Simulation summary

A substitutional carbon impurity at the germanium site in ilmenite-type MgGeO₃ (1 in 8) was studied in DFT (r2SCAN) (remark: doubtful), where its substitution energy equals 3.6 eV.
The (11-20) surface of CaScPt2Ga2 (P-3m1) (4.4 Å film) was studied in PET-OMAD-S (machine-learned potential), where its E_surf equals 1.3 J m-2.